Compound; System; Method; Remark; Nuclear quadrupole coupling constant C_Q of ⁷¹Ga [MHz]
amorphous InGaZnO4 of low density (4.75 g/cm³); "Ga atom (bonded to 4 O; 2.51 Å from the defect) at interstitial H (charge +1; as a hydroxyl; nearest metals Ga at 2.5 Å, Ga at 2.5 Å, Zn at 2.6 Å, In at 2.9 Å and In at 3.2 Å)"; HSE06 on r2SCAN geometries; "such values missed their lab check; a learned potential made the glass; the structure isn't a minimum in HSE06"; 16.9